Relaxed structures from a DFT study of an ordered monolayer of the phosphonic acid C7H9O3P (R-PO(OH)2 → RPO3H* + ½ H2, R = benzyl) on bare Ru(0001)

They can include metastable forms, forms that only their symmetry keeps from distorting, and reference structures, such as a clean host or a free molecule. Many lattices were held, and may come from another functional. Learned potentials proposed many of the starting structures, and made any amorphous part.

A slab (14 C, 16 H, 6 O, 2 P and 28 Ru atoms), relaxed in rev-vdW-DF2 with the first 14 atoms held:
66
Lattice="-9.4395 2.3357 0 0 -4.6713 0 0 0 36" pbc="T T F"
Ru -5.394 -3.114 1
Ru -2.697 -3.114 1
Ru 0 -3.114 1
Ru -6.742 -0.779 1
Ru -4.045 -0.779 1
Ru -1.349 -0.779 1
Ru -8.091 1.557 1
Ru -1.349 -3.893 3.126
Ru -8.091 -1.557 3.126
Ru -5.394 -1.557 3.126
Ru -2.697 -1.557 3.126
Ru 0 -1.557 3.126
Ru -6.742 0.779 3.126
Ru -4.045 0.779 3.126
Ru -5.389 -3.115 5.284
Ru -2.691 -3.115 5.276
Ru -0.001 -3.121 5.269
Ru -6.742 -0.782 5.28
Ru -4.048 -0.778 5.286
Ru -1.35 -0.777 5.269
Ru -8.09 1.553 5.276
Ru -1.347 -3.892 7.293
Ru -8.106 -1.582 7.335
Ru -5.39 -1.561 7.333
Ru -0.034 -1.574 7.325
Ru -2.672 -1.542 7.341
Ru -6.735 0.763 7.321
Ru -4.015 0.791 7.34
O -3.84 -3.693 9.541
O -8.051 -1.758 9.538
O -5.39 -1.606 9.473
O -0.064 -1.557 9.458
O -6.915 0.635 9.567
H -7.025 -0.361 9.711
O -2.879 -1.382 9.825
H -3.15 -0.391 9.838
P -8.258 1.468 9.987
P -4.182 -2.297 10.082
H -0.702 -3.889 10.843
C -8.251 1.298 11.78
C -0.577 -3.887 11.93
H -5.286 -3.218 11.895
C -4.437 -2.515 11.86
H -8.545 0.25 11.96
H -1.809 -2.166 12.124
H -7.208 1.366 12.122
H -3.576 -3.104 12.206
H -6.832 -1.495 12.617
C -9.123 2.247 12.557
C -1.242 -2.915 12.676
C -4.691 -1.366 12.81
C -6.007 -1.044 13.162
H -2.622 -0.86 13.226
C -3.663 -0.707 13.503
C -8.98 -2.349 13.952
C -1.093 -2.843 14.059
C -6.292 -0.187 14.223
H -7.334 -0.026 14.499
H -8.271 1.664 14.454
H -1.61 -2.074 14.636
C -3.945 0.162 14.56
C -0.253 -3.753 14.703
C -5.262 0.416 14.941
H -3.121 0.644 15.086
H -0.122 -3.712 15.788
H -5.478 1.083 15.78

A slab (14 C, 16 H, 6 O, 2 P and 28 Ru atoms), relaxed in rev-vdW-DF2 with the first 14 atoms held:
66
Lattice="-9.4395 2.3357 0 0 -4.6713 0 0 0 36" pbc="T T F"
Ru -5.394 -3.114 1
Ru -2.697 -3.114 1
Ru 0 -3.114 1
Ru -6.742 -0.779 1
Ru -4.045 -0.779 1
Ru -1.349 -0.779 1
Ru -8.091 1.557 1
Ru -1.349 -3.893 3.126
Ru -8.091 -1.557 3.126
Ru -5.394 -1.557 3.126
Ru -2.697 -1.557 3.126
Ru 0 -1.557 3.126
Ru -6.742 0.779 3.126
Ru -4.045 0.779 3.126
Ru -5.386 -3.117 5.281
Ru -2.699 -3.117 5.291
Ru -0.002 -3.123 5.27
Ru -6.741 -0.779 5.268
Ru -4.049 -0.778 5.295
Ru -1.349 -0.781 5.276
Ru -8.083 1.554 5.258
Ru -1.334 -3.902 7.338
Ru -8.079 -1.557 7.288
Ru -5.428 -1.563 7.343
Ru -2.691 -1.557 7.333
Ru -9.392 0.773 7.319
Ru -6.762 0.771 7.307
Ru -4.059 0.778 7.365
O -9.302 0.932 9.436
O -1.357 -3.995 9.548
O -5.692 -1.708 9.487
O -4.062 0.929 9.527
O -2.426 -1.623 9.575
H -2.262 -2.623 9.704
P -1.11 -0.758 10.015
H -6.183 -0.293 10.049
P -5.225 -3.005 10.186
O -6.458 0.665 10.28
H -8.699 -0.415 10.894
H -3.902 -1.78 11.654
C -4.798 -2.394 11.844
C -1.118 -0.83 11.824
C -8.829 -0.415 11.975
H -5.595 -1.671 12.089
H -2.178 -0.931 12.12
H -7.547 -2.114 12.248
H -0.841 0.182 12.153
C -0.269 -1.842 12.573
C -8.153 -1.359 12.754
C -4.577 -3.313 13.014
H -2.464 -2.906 13.106
H -6.646 0.76 13.233
C -3.302 -3.418 13.579
C -5.639 0.7 13.651
C -0.401 -1.872 13.973
C -8.313 -1.401 14.136
H -1.082 -1.169 14.456
H -7.8 -2.164 14.726
C -9.149 -0.465 14.749
C -5.42 -0.034 14.819
C -3.085 0.539 14.757
H -2.084 -4.152 15.194
H -6.257 -0.537 15.302
C -4.145 -0.115 15.382
H -9.276 -0.464 15.835
H -3.985 -0.684 16.301

A slab (14 C, 16 H, 6 O, 2 P and 28 Ru atoms), relaxed in rev-vdW-DF2 with the first 14 atoms held:
66
Lattice="-5.394 -4.6713 0 1.3485 -7.007 0 0 0 36" pbc="T T F"
Ru -4.045 -10.121 1
Ru -2.697 -7.786 1
Ru 0 -7.786 1
Ru -4.045 -5.45 1
Ru -1.348 -5.45 1
Ru -2.697 -3.114 1
Ru 0 -3.114 1
Ru -4.045 -8.564 3.126
Ru -1.348 -8.564 3.126
Ru -2.697 -6.228 3.126
Ru 0 -6.228 3.126
Ru -4.045 -3.893 3.126
Ru -1.348 -3.893 3.126
Ru 0 -1.557 3.126
Ru -4.04 -10.121 5.278
Ru -2.685 -7.775 5.289
Ru 0.002 -7.792 5.27
Ru -4.043 -5.454 5.28
Ru -1.352 -5.452 5.28
Ru -2.697 -3.116 5.285
Ru -0.002 -3.111 5.265
Ru -1.333 -8.586 7.349
Ru -4.046 -8.542 7.308
Ru 0.017 -6.256 7.317
Ru -4.06 -3.917 7.334
Ru -1.348 -3.877 7.338
Ru -0.001 -1.552 7.295
Ru -2.718 -6.212 7.371
O -4.043 -8.425 9.429
O -0.014 -6.298 9.447
O -1.442 -8.669 9.483
O -2.608 -6.081 9.604
O -1.163 -4.022 9.615
H -0.177 -3.744 9.688
H -3.948 -10.864 9.87
O -2.951 -10.626 9.981
P -1.251 -5.589 10.047
P -2.785 -9.027 10.088
H -4.664 -6.767 10.806
C -2.743 -8.502 11.838
H -1.971 -7.72 11.838
C -4.881 -7.096 11.823
C -0.833 -5.631 11.816
H -3.371 -4.515 11.839
H -1.378 -1.446 11.848
H -0.227 -6.543 11.94
H -0.103 -4.804 11.896
H -2.331 -9.333 12.432
C -0.662 -2.011 12.445
C -3.986 -7.944 12.494
C -3.031 -4.834 12.828
C -1.805 -5.488 12.955
H -3.447 -11.123 13.836
C -4.237 -8.24 13.842
C -0.917 -2.33 13.779
C -3.828 -4.611 13.952
C -1.413 -5.958 14.218
H -0.46 -6.486 14.322
H -1.842 -2.005 14.265
H -3.525 -8.86 14.396
C 0.019 -3.081 14.488
C -3.414 -5.04 15.213
C -2.206 -5.732 15.341
H -0.153 -3.324 15.539
H -4.045 -4.868 16.089
H -1.882 -6.097 16.319

A slab (14 C, 16 H, 6 O, 2 P and 32 Ru atoms), relaxed in rev-vdW-DF2 with the first 16 atoms held:
70
Lattice="0 9.3427 0 -5.394 0 0 0 0 36" pbc="T T F"
Ru -2.697 1.557 1
Ru 0 1.557 1
Ru -4.045 3.893 1
Ru -1.349 3.893 1
Ru -2.697 6.228 1
Ru 0 6.228 1
Ru -4.045 8.564 1
Ru -1.349 8.564 1
Ru -4.045 0.779 3.126
Ru -1.349 0.779 3.126
Ru -2.697 3.114 3.126
Ru 0 3.114 3.126
Ru -4.045 5.45 3.126
Ru -1.349 5.45 3.126
Ru -2.697 7.786 3.126
Ru 0 7.786 3.126
Ru -2.693 1.554 5.269
Ru -0.007 1.556 5.266
Ru -4.041 3.885 5.272
Ru -1.348 3.893 5.268
Ru -2.692 6.225 5.269
Ru -0.008 6.227 5.266
Ru -4.042 8.556 5.272
Ru -1.347 8.564 5.269
Ru -4.055 0.771 7.327
Ru -1.348 0.781 7.294
Ru -2.664 3.114 7.344
Ru -0.017 3.113 7.338
Ru -4.054 5.442 7.327
Ru -1.35 5.452 7.294
Ru -2.664 7.786 7.344
Ru -0.018 7.784 7.338
O -4.25 0.674 9.541
O -2.637 3.312 9.493
O -4.248 5.346 9.542
O -2.635 7.985 9.492
H -4.923 2.021 9.729
O -5.184 3.015 9.651
H -4.92 6.691 9.729
O -5.182 7.685 9.651
P -3.909 3.936 10.043
P -3.908 8.608 10.042
H -1.545 0.411 10.889
H -1.544 5.076 10.889
C -3.864 3.911 11.849
C -3.864 8.582 11.849
C -1.812 0.74 11.899
C -1.81 5.408 11.898
H -0.093 2.003 12.078
H -3.54 2.889 12.123
H -0.089 6.668 12.075
H -3.54 7.56 12.122
H -4.901 4.038 12.202
H -4.901 8.708 12.201
C -2.97 0.253 12.513
C -2.969 4.924 12.513
C -0.994 1.646 12.571
C -0.99 6.314 12.569
C -3.292 0.698 13.805
C -3.29 5.372 13.804
C -1.315 2.088 13.855
C -1.311 6.759 13.851
H -4.203 0.33 14.286
H -4.201 5.005 14.286
H -0.672 2.81 14.367
H -0.667 7.48 14.363
C -2.474 1.612 14.472
C -2.47 6.285 14.47
H -2.746 1.955 15.474
H -2.741 6.631 15.47

A slab (14 C, 16 H, 6 O, 2 P and 32 Ru atoms), relaxed in rev-vdW-DF2 with the first 16 atoms held:
70
Lattice="0 9.3427 0 -5.394 0 0 0 0 36" pbc="T T F"
Ru -2.697 1.557 1
Ru 0 1.557 1
Ru -4.045 3.893 1
Ru -1.349 3.893 1
Ru -2.697 6.228 1
Ru 0 6.228 1
Ru -4.045 8.564 1
Ru -1.349 8.564 1
Ru -4.045 0.779 3.126
Ru -1.349 0.779 3.126
Ru -2.697 3.114 3.126
Ru 0 3.114 3.126
Ru -4.045 5.45 3.126
Ru -1.349 5.45 3.126
Ru -2.697 7.786 3.126
Ru 0 7.786 3.126
Ru -2.703 1.548 5.279
Ru -5.393 1.562 5.267
Ru -4.052 3.89 5.266
Ru -1.338 3.888 5.264
Ru -2.703 6.219 5.279
Ru 0 6.234 5.267
Ru -4.051 8.562 5.266
Ru -1.338 8.559 5.264
Ru -4.076 0.769 7.343
Ru -1.331 0.781 7.334
Ru -5.385 3.109 7.296
Ru -2.685 3.11 7.327
Ru -4.075 5.44 7.343
Ru -1.331 5.452 7.334
Ru -5.385 7.781 7.297
Ru -2.685 7.781 7.327
O -4.104 0.58 9.491
O -2.502 3.212 9.539
O -4.105 5.253 9.492
O -2.498 7.883 9.539
O -1.556 0.87 9.65
O -1.557 5.541 9.649
H -1.818 1.863 9.726
H -1.818 6.534 9.725
P -2.836 4.622 10.04
P -2.834 9.293 10.04
H -5.201 3.48 10.887
H -5.198 8.151 10.881
C -2.88 4.645 11.847
C -2.881 9.316 11.847
C -4.933 3.147 11.895
C -4.933 7.818 11.89
H -3.208 0.994 12.123
H -1.26 1.887 12.072
H -3.206 5.666 12.124
H -1.261 6.558 12.062
H -1.843 4.519 12.199
H -1.844 9.192 12.201
C -3.773 3.63 12.51
C -3.775 8.301 12.508
C -0.358 2.24 12.566
C -0.361 6.911 12.558
C -0.035 1.792 13.846
C -3.45 3.179 13.799
C -0.041 6.463 13.84
C -3.456 7.85 13.798
H -2.538 3.544 14.28
H -0.686 5.741 14.349
H -2.545 8.216 14.281
H -0.679 1.07 14.358
C -4.268 2.264 14.464
C -4.276 6.935 14.46
H -3.995 1.915 15.463
H -4.005 6.586 15.46

A slab (14 C, 16 H, 6 O, 2 P and 32 Ru atoms), relaxed in rev-vdW-DF2 with the first 16 atoms held:
70
Lattice="-6.7425 -2.3357 0 1.3485 -7.007 0 0 0 36" pbc="T T F"
Ru -5.394 -7.786 1
Ru -2.697 -7.786 1
Ru -4.045 -5.45 1
Ru -1.349 -5.45 1
Ru -5.394 -3.114 1
Ru -2.697 -3.114 1
Ru 0 -3.114 1
Ru -1.349 -0.779 1
Ru -4.045 -8.564 3.126
Ru -5.394 -6.228 3.126
Ru -2.697 -6.228 3.126
Ru 0 -6.228 3.126
Ru -4.046 -3.893 3.126
Ru -1.349 -3.893 3.126
Ru -2.697 -1.557 3.126
Ru 0 -1.557 3.126
Ru -5.394 -7.784 5.275
Ru -2.704 -7.785 5.281
Ru -4.05 -5.451 5.269
Ru -1.354 -5.445 5.278
Ru -5.399 -3.102 5.274
Ru -2.701 -3.109 5.272
Ru -0.001 -3.117 5.265
Ru -1.358 -0.773 5.267
Ru -5.392 -6.234 7.293
Ru -2.711 -6.237 7.344
Ru -0.013 -6.223 7.345
Ru -4.055 -3.89 7.33
Ru -1.342 -3.859 7.346
Ru -2.706 -1.553 7.301
Ru -0.025 -1.564 7.312
Ru -4.047 -8.548 7.377
O -0.098 -6.201 9.502
O -4.175 -4.01 9.529
O -0.003 -1.583 9.528
O -4.048 -8.771 9.57
O -2.621 -5.959 9.597
O -1.181 -3.841 9.613
H -3.368 -5.251 9.711
H -0.339 -2.52 9.786
P -5.385 -3.203 10.038
P -1.197 -5.32 10.052
H -1.613 -7.958 10.806
H -5.394 -5.891 10.793
C -5.045 -5.809 11.827
C -5.447 -3.288 11.844
C -2.519 -0.947 11.807
H -4.653 -7.895 11.884
C -1.257 -5.409 11.863
H -2.414 -3.08 11.867
H -2.29 -5.134 12.147
H -6.487 -3.046 12.131
H -4.81 -2.467 12.21
H -0.593 -4.625 12.26
C -2.213 -2.162 12.418
C -4.613 -6.973 12.458
C -0.912 -6.747 12.468
C -5.002 -4.577 12.487
C -1.656 -2.199 13.699
C -4.133 -6.934 13.766
C -0.35 -6.789 13.753
C -4.519 -4.545 13.805
H -1.414 -3.157 14.169
H -3.775 -7.846 14.253
H -0.136 -5.851 14.274
H -4.468 -3.588 14.332
C -4.09 -5.711 14.441
C -1.401 -1 14.368
H -0.958 -1.012 15.367
H -3.706 -5.662 15.464

A slab (14 C, 16 H, 6 O, 2 P and 32 Ru atoms), relaxed in rev-vdW-DF2 with the first 16 atoms held:
70
Lattice="-2.697 9.3427 0 -5.394 0 0 0 0 36" pbc="T T F"
Ru -5.394 1.557 1
Ru -2.697 1.557 1
Ru -4.045 3.893 1
Ru -1.349 3.893 1
Ru -5.394 6.228 1
Ru -2.697 6.228 1
Ru -6.742 8.564 1
Ru -4.045 8.564 1
Ru -4.045 0.779 3.126
Ru -1.349 0.779 3.126
Ru -5.394 3.114 3.126
Ru -2.697 3.114 3.126
Ru -6.742 5.45 3.126
Ru -4.045 5.45 3.126
Ru -5.394 7.786 3.126
Ru -2.697 7.786 3.126
Ru -5.394 1.561 5.279
Ru -2.708 1.562 5.268
Ru -4.043 3.894 5.283
Ru -1.354 3.893 5.276
Ru -5.387 6.223 5.285
Ru -2.696 6.232 5.282
Ru -6.742 8.566 5.276
Ru -4.045 8.559 5.269
Ru -4.066 0.783 7.343
Ru -1.379 0.781 7.308
Ru -5.409 3.106 7.345
Ru -2.708 3.119 7.297
Ru -6.743 5.459 7.343
Ru -5.396 7.786 7.343
Ru -2.685 7.784 7.294
Ru -4 5.446 7.356
O -4.262 0.765 9.491
O -3.862 5.581 9.539
O -1.46 0.77 9.559
O -5.651 2.955 9.576
O -6.418 5.452 9.621
O -5.304 7.756 9.577
H -6.226 4.456 9.729
H -4.463 9.171 9.801
P -5.481 1.496 10.024
P -5.092 6.312 10.051
H -3.137 2.58 10.878
C -5.48 1.383 11.82
C -3.353 2.8 11.929
C -5.225 6.233 11.865
H -6.315 6.235 12.034
H -5.272 0.321 12.057
H -4.847 5.233 12.142
H -1.112 1.564 12.17
H -1.554 3.955 12.178
C -4.511 2.295 12.536
H -6.259 8.657 12.537
C -2.455 3.576 12.666
C -4.605 7.291 12.741
H -2.817 6.169 13.139
C -5.322 8.453 13.06
C -3.386 7.062 13.391
C -4.768 2.632 13.875
C -2.691 3.856 14.013
C -4.886 9.305 14.076
H -2.783 0.842 14.334
H -5.686 2.273 14.343
C -2.943 7.912 14.406
C -3.866 3.399 14.612
H -1.972 4.446 14.588
C -3.708 9.02 14.772
H -7.399 7.696 14.923
H -0.686 0.318 15.595
H -4.081 3.637 15.657

A slab (7 C, 8 H, 3 O, 1 P and 20 Ru atoms), relaxed in rev-vdW-DF2 with the first 10 atoms held:
39
Lattice="-6.7425 -2.3357 0 0 -4.6713 0 0 0 36" pbc="T T F"
Ru -4.045 -5.45 1
Ru -5.394 -3.114 1
Ru -2.697 -3.114 1
Ru 0 -3.114 1
Ru -1.349 -0.779 1
Ru -5.394 -6.228 3.126
Ru -4.045 -3.893 3.126
Ru -1.349 -3.893 3.126
Ru -2.697 -1.557 3.126
Ru 0 -1.557 3.126
Ru -6.739 -5.457 5.272
Ru -4.041 -5.457 5.276
Ru -5.394 -3.121 5.268
Ru -2.696 -3.121 5.278
Ru -1.348 -0.781 5.279
Ru -5.427 -6.23 7.308
Ru -6.718 -3.893 7.309
Ru -2.68 -1.571 7.34
Ru -4.085 -3.9 7.353
Ru -1.304 -3.902 7.363
O -4.132 -3.704 9.483
O -2.518 -1.669 9.52
H -1.872 -4.982 9.822
O -1.599 -3.99 9.785
P -2.889 -3.054 10.074
H -5.202 -6.381 10.481
H -6.702 -4.641 11.316
C -5.093 -6.047 11.517
C -3.084 -2.937 11.863
C -5.967 -5.07 12.001
H -3.384 -3.944 12.206
H -2.088 -2.743 12.297
C -4.08 -1.895 12.335
C -5.871 -4.624 13.32
H -6.541 -3.843 13.689
C -3.986 -1.433 13.659
C -4.88 -5.153 14.152
H -3.199 -1.829 14.309
H -4.786 -4.804 15.184

A slab (7 C, 8 H, 3 O, 1 P and 20 Ru atoms), relaxed in rev-vdW-DF2 with the first 10 atoms held:
39
Lattice="-6.7425 -2.3357 0 0 -4.6713 0 0 0 36" pbc="T T F"
Ru -4.045 -5.45 1
Ru -5.394 -3.114 1
Ru -2.697 -3.114 1
Ru 0 -3.114 1
Ru -1.349 -0.779 1
Ru -5.394 -6.228 3.126
Ru -4.045 -3.893 3.126
Ru -1.349 -3.893 3.126
Ru -2.697 -1.557 3.126
Ru 0 -1.557 3.126
Ru -6.74 -5.456 5.28
Ru -4.041 -5.456 5.268
Ru -5.395 -3.121 5.279
Ru -2.698 -3.12 5.27
Ru -1.345 -0.783 5.279
Ru -4.01 -3.894 7.309
Ru -2.718 -1.56 7.307
Ru -0.01 -1.57 7.346
Ru -5.348 -6.236 7.353
Ru -1.388 -3.901 7.359
O -5.325 -6.068 9.492
O -0.152 -1.662 9.565
O -1.136 -3.982 9.694
H -0.883 -4.973 9.769
P -6.575 -5.413 10.058
H -3.844 -5.96 11.352
C -6.492 -5.467 11.864
H -6.5 -6.547 12.107
C -3.986 -5.215 12.14
H -0.688 -2.701 12.251
H -1.882 -4.994 12.511
C -5.284 -4.821 12.496
C -2.885 -4.667 12.795
C -5.448 -3.87 13.513
C -3.054 -3.716 13.805
H -6.458 -3.575 13.816
C -4.343 -3.313 14.161
H -2.188 -3.288 14.315
H -4.489 -2.564 14.942

A slab (7 C, 8 H, 3 O, 1 P and 20 Ru atoms), relaxed in rev-vdW-DF2 with the first 10 atoms held:
39
Lattice="-6.7425 -2.3357 0 0 -4.6713 0 0 0 36" pbc="T T F"
Ru -4.045 -5.45 1
Ru -5.394 -3.114 1
Ru -2.697 -3.114 1
Ru 0 -3.114 1
Ru -1.349 -0.779 1
Ru -5.394 -6.228 3.126
Ru -4.045 -3.893 3.126
Ru -1.349 -3.893 3.126
Ru -2.697 -1.557 3.126
Ru 0 -1.557 3.126
Ru -4.041 -5.449 5.28
Ru -5.391 -3.12 5.267
Ru -2.696 -3.116 5.276
Ru -0.002 -3.12 5.272
Ru -1.353 -0.785 5.277
Ru -5.393 -6.222 7.318
Ru -6.69 -3.893 7.312
Ru -4.087 -3.895 7.329
Ru -1.315 -3.896 7.348
Ru -2.721 -1.563 7.368
O -1.082 -3.633 9.427
O -2.77 -1.661 9.534
H -3.177 -4.916 10.148
P -2.21 -2.941 10.199
O -3.412 -3.961 10.423
H -5.882 -5.868 11.24
H -0.889 -1.581 11.579
C -1.569 -2.422 11.806
C -6.326 -6.284 12.15
H -2.412 -2.01 12.386
H -4.687 -2.966 12.509
C -0.845 -3.498 12.573
C -5.647 -2.593 12.875
C -1.407 -4.049 13.732
C -6.21 -3.128 14.038
H -2.388 -3.703 14.07
C -0.72 -0.349 14.465
H -5.684 -3.907 14.596
H -1.171 -0.769 15.367

A slab (7 C, 8 H, 3 O, 1 P and 20 Ru atoms), relaxed in rev-vdW-DF2 with the first 10 atoms held:
39
Lattice="-6.7425 -2.3357 0 0 -4.6713 0 0 0 36" pbc="T T F"
Ru -4.045 -5.45 1
Ru -5.394 -3.114 1
Ru -2.697 -3.114 1
Ru 0 -3.114 1
Ru -1.349 -0.779 1
Ru -5.394 -6.228 3.126
Ru -4.045 -3.893 3.126
Ru -1.349 -3.893 3.126
Ru -2.697 -1.557 3.126
Ru 0 -1.557 3.126
Ru -4.047 -5.455 5.269
Ru -5.39 -3.121 5.27
Ru -2.694 -3.12 5.275
Ru 0 -3.12 5.282
Ru -1.342 -0.786 5.279
Ru -5.36 -6.23 7.311
Ru -4.068 -3.896 7.306
Ru -1.357 -3.907 7.337
Ru -6.692 -3.9 7.369
Ru -2.735 -1.569 7.351
O -1.534 -3.993 9.526
O -6.679 -3.709 9.549
O -2.49 -1.656 9.644
H -2.231 -2.648 9.743
P -1.216 -0.726 10.052
H -3.915 -5.678 11.39
C -1.205 -0.702 11.86
C -3.695 -4.967 12.19
H -1.173 -1.765 12.165
H -0.245 -0.249 12.157
C -2.366 -4.677 12.53
H -5.769 -4.601 12.585
C -4.745 -4.354 12.871
C -2.121 -3.761 13.564
H -1.087 -3.542 13.854
C -4.494 -3.441 13.896
C -3.175 -3.142 14.241
H -5.32 -2.958 14.424
H -2.963 -2.423 15.036
